DFT results

Q: What does DFT-HSE06 give for SrY4S6 (Cmcm)?
A: The calculated VBM–CBM gap is 0.00 eV.

Q: What does r2SCAN+rVV10 give for monoclinic SrPd2Bi3 (C2/m, no. 12)?
A: The Pd–Bi nearest-neighbor distance is 2.77 angstrom and the Sr–Pd nearest-neighbor distance is 3.20 angstrom.

Task: estimate the DFT-r2SCAN result for tetragonal AgGa3Al12 (P4/mmm, no. 123).
Answer: ħω_p (intraband, unscreened) 9.13 eV, smallest eigenvalue of the unscreened plasma frequency tensor 7.35 eV, lowest bulk plasmon energy 15.08 eV, −Re(ε)/Im(ε) at a wavelength of 633 nm 3.6, solar absorptance of an opaque sample 7 % and T_lum (film thickness 10 nm) 10 %

Task: estimate the DFT-r2SCAN result for Y5PdAl4 (P4/mmm).
Answer: bulk resistivity times mean free path along the axis where the product is largest 51.1 ×10⁻¹⁶ Ω m²

Task: estimate the DFT-r2SCAN result for AgSe2 (Pa-3).
Answer: D(E_F) 0.50 per eV per atom

Q: What does r2SCAN+rVV10 shifted to the HSE06 gap give for monoclinic KAlS2 (C2/c, no. 15)?
A: The refractive index n (λ → ∞) is 1.91, the high-frequency dielectric constant is 3.66, the index of refraction n for 589 nm light is 1.96, the Δn (long-wavelength limit) is 0.082, the birefringence value (Δn) at λ = 589 nm is 0.090 and the Abbe value is 27.

Task: estimate the DFT-HSE06 result for C8H18Cl3O5Pr (P-1) (remark: 4f levels left out).
Answer: calculated VBM–CBM gap 6.54 eV

Q: What does r2SCAN+rVV10 give for rhombohedral Rb4NaTl3Br8 (R-3m, no. 166)?
A: The Bader volume averaged over Rb sites is 29.2 Å³, the Bader volume averaged over Na sites is 11.1 Å³, the Bader volume averaged over Tl sites is 33.2 Å³ and the Bader volume averaged over Br sites is 44.8 Å³.

Task: estimate the DFT-r2SCAN result for YMgIrPd (F-43m).
Answer: interband imaginary permittivity ε″ at 0.5 eV 187, interband imaginary permittivity ε″ at 0.75 eV 65, interband imaginary permittivity ε″ at 1 eV 54, interband imaginary permittivity ε″ at 1.25 eV 34, interband imaginary permittivity ε″ at 1.5 eV 24 and interband imaginary permittivity ε″ at 2 eV 11

Q: What does DFT-r2SCAN give for orthorhombic Sc3Sb2P (Fddd, no. 70)?
A: The atomic volume is 23.1 Å³/atom.

Task: estimate the DFT-r2SCAN result for Cs3YTa2O8 (P-3m1).
Answer: m*_DOS (electrons) 0.47 m_0, conduction band effective density of states N_c at 300 K 8.1e+18 cm^-3, energy separation between the two lowest conduction bands 0.05 eV, hole effective mass 4.5 m_0, DOS effective mass m*_DOS (holes) 13 m_0 and N_v at 300 K 1.1e+21 cm^-3

Task: estimate the DFT-r2SCAN result for hexagonal Y3PtAgAuIn3 (P-6, no. 174).
Answer: elastic constant C11 152 GPa, elastic constant C12 55.4 GPa, elastic constant C13 77.6 GPa, elastic constant C33 107 GPa and elastic constant C44 60.8 GPa

Q: What does DFT-r2SCAN give for orthorhombic Tm3Ir (Pnma, no. 62)?
A: The G is 27.2 GPa, the elastic modulus is 72.4 GPa, the Poisson's ratio is 0.33, the ρ_calc is 11.5 g/cc, the bulk modulus under hydrostatic loading is 71.2 GPa and the universal anisotropic index is 0.58.

Q: What does DFT-r2SCAN give for La2Au12Si7 (P-3)?
A: The Au–Si nearest-neighbor distance is 2.45 angstrom and the La–Au nearest-neighbor distance is 3.26 angstrom.

Task: estimate the DFT-r2SCAN result for monoclinic Cs3GaGe2O7 (C2/c, no. 15).
Answer: hole effective mass at 17° from the a* axis 7.7 m_0, hole effective mass along the b axis 25 m_0 and hole effective mass at 17° from the c axis 47 m_0

Q: What does DFT-r2SCAN give for orthorhombic CaAgZn (Ima2, no. 46)?
A: The interband imaginary permittivity ε″ at 3 eV is 5.8 and the interband imaginary permittivity ε″ at 5 eV is 3.3.